Simulation summary

| Crystal | Space group | Theory | Splitting of the top two valence bands [eV] |
|---|---|---|---|
| O5ReY2 | I4/m | r²SCAN | 0.00 |
| Sr2P7Br | P21/m | r²SCAN | 0.03 |
| Ba2N2O11Ti6 | C2/m | r²SCAN | 0.59 |
| RbNbF6 (rubidium hexafluoroniobate(V)) | R-3 | r²SCAN | 0.00 |
| B2CaGeO6 | C2/c | r²SCAN | 0.00 |
| C12H10N2O | Pc | r2SCAN+rVV10 | 0.00 |
| gamma-indium sesquiselenide | - | r2SCAN+rVV10 | 0.00 |
| AlO6PaTi | P-31c | r²SCAN | 0.20 |
| La2O6ZnZr | R-3 | r²SCAN | 0.05 |
| C17H20O | Cc | r2SCAN+rVV10 | 0.00 |
| Rb2SmInI6 | R3 | r2SCAN+rVV10 | 0.95 |
| AuCdO2 | P-1 | r²SCAN | 0.46 |
| Ba2Cu2ThSe5 | C2/m | r2SCAN+rVV10 | 0.01 |
| Ca12Be17O29 | F-43m | r²SCAN | 0.44 |
| ZrCl4 (zirconium chloride) | P2/c | r2SCAN+rVV10 | 0.00 |
| LaAg2F11 | Ibam | r²SCAN | 0.05 |